Q: What does PBEsol give for Sc2GaN3 in Immm?
A: The cell parameter a is 3.111 Å, the cell parameter along the b axis is 4.467 Å, the unit-cell edge length c is 9.221 Å, the ρ_calc is 5.226 g/cm^3, the mean distance to the closest neighbouring atom is 2.169 Å and the smallest interatomic separation is 2.156 Å.

Task: estimate the PBEsol result for Zn2STe in R3m.
Answer: cell parameter a 4.044 Å and unit-cell edge length c 19.85 Å

Q: What does PBEsol give for FeNiB2 in Amm2, orthorhombic?
A: The cell parameter a is 2.991 Å, the cell parameter along the b axis is 2.855 Å and the unit-cell edge length c is 7.271 Å.

Task: estimate the PBEsol result for ZrHf2N4 in R3m.
Answer: cell parameter a 6.378 Å and unit-cell edge length c 15.68 Å

Q: What does PBEsol give for TaMoCuAl5 in P4/mmm?
A: The cell parameter a is 3.781 Å and the unit-cell edge length c is 8.347 Å.

Q: What does PBE give for Mg at the Al position (site 1 of 2) in InGaAl2N4 in Cm, monoclinic (Mg doping level: 25%)?
A: The cell parameter a is 12.15 Å, the cell parameter along the b axis is 3.286 Å, the unit-cell edge length c is 5.656 Å, the avg. dopant–NN distance (4 neighbors) is 2.071 Å and the change in average atomic volume is 2.770 %.

Q: What does PBEsol give for ordered Si0.5Ge0.5 in P1, triclinic?
A: The cell parameter a is 3.932 Å, the cell parameter along the b axis is 6.802 Å and the unit-cell edge length c is 6.804 Å.

Task: estimate the PBEsol result for VCoNiSi3 in R3m.
Answer: cell parameter a 3.778 Å, unit-cell edge length c 18.75 Å, ρ_calc 5.434 g/cm^3, mean distance to the closest neighbouring atom 2.310 Å and smallest interatomic separation 2.295 Å